formula & system & theory & remark & result \\
\hline
In-Ga-Zn oxide (amorphous, 1:1:4 metal atomic ratio) & H atom (neighbours Zn at 1.68 Å (which has 3 O), Zn at 1.72 Å (3 O); nearest O at 2.83 and 2.93 Å) at an O vacancy holding one H (charge -1; as H on metal; the missing O was bonded to 1 In and 2 Zn; nearest metals Zn at 1.9 Å, Zn at 1.9 Å, In at 2.5 Å, Zn at 3.0 Å and Ga at 3.1 Å) & r2SCAN & such values missed their lab check, which had only other elements; a learned potential made the glass; metals trap two of the electrons, and in HSE06 such forms are almost never as stable as charge +1; includes a lasting rearrangement of the glass & C_Q (e²qQ/h) of ²H 0.048 MHz; η$_Q$ 0.73 \\
gaseous GaMe2(SiCl3) & name: dimethyl(trichlorosilyl)gallium & ωB97X-D3(BJ) & - & zero-point energy E$_{ZP}$ 2.119 eV \\
O vacancy at the 180° domain wall on (100) in polar orthorhombic (Pca2₁) Hf$_{0.5}$Zr$_{0.5}$O$_2$ & for a defect in the 0 charge state on the 3-fold oxygen site at (0.25, 0.75, 0.25) of the nonpolar parent cell, one per 51 Å² of wall, cation layers alternating along c, tetragonal distortion unreversed, polar layers in registry, wall advancing without O leaving its cation tetrahedron & r²SCAN on r²SCAN+rVV10 geometries & not checked against measurements; the wall slides freely from some places; the fixed cell favours places midway through a step; depends on the cell's width & activation energy for the domain wall to step through the defect (easier direction) 0.058 eV; activation energy for the domain wall to step through the defect (harder direction) 0.069 eV; ΔE$_{barrier}$ for the DW to pass the defect, overall, easier direction 0.426 eV; overall activation energy for the domain wall to cross the defect, harder direction 0.447 eV \\
aqueous reaction with reactants HF and Si(OH)$_2$(OSiH$_3$)$_2$ and products H$_2$O and SiF(OH)(OSiH$_3$)$_2$ & undissociated solutes at 1 mol L⁻¹ in pure water, no explicit solvent molecules & ωB97M-V/C-PCM//B3LYP-D4 & checked against only a few measurements & reaction free energy at 25 °C -28.4 kJ/mol \\